Crystal, Symmetry, Case, Method, Electron effective mass m* [m_0]
RbO, "Immm, #71", -, DFT-r2SCAN, 0.68
BaSrZr2O6, "P4/mmm, #123", +2.4% axial strain in the [001] direction, DFT-PBE, 0.52